* InB6N7 (No. 42): PBE+D3 formation energy -0.9 eV/atom
* BaSnS2 (P21/c): PET-OMat-S (machine-learned potential) formation energy -1.3 eV/atom
* ordered InP0.25As0.75 (No. 160): PET-OMAD-S (machine-learned potential) formation energy -0.2 eV/atom
* TiMn6Al3As3 (P-6m2): PBEsol formation energy -0.3 eV/atom
* ZrSiC2 (No. 160): LDA formation energy 0.0 eV/atom
* Y2Pd2SiTe (No. 160): PBEsol formation energy -1.0 eV/atom
* RbAlSiO4 (P63): LDA (remark: doubtful: it includes the strain energy of another functional's geometry) formation energy -3.1 eV/atom
* ordered Ga0.5Al0.5P (No. 156), P3m1 order with 38% unlike pairs: RPBE formation energy -0.5 eV/atom